formula; system; theory; remark; ¹⁷O QCC (C_Q) [MHz]; η (EFG)
non-crystalline In-Zn oxide of metal composition In:Zn = 2:1; "O atom (bonded to 3 In and 1 Zn; 2.85 Å from the defect) at an O vacancy (charge 0; the missing O was bonded to 3 In; nearest metals In at 1.4 Å, In at 2.1 Å, In at 2.4 Å, In at 3.3 Å and In at 3.3 Å)"; DFT (r2SCAN); "such values missed their lab check; a learned potential made the glass"; 2.28; 0.63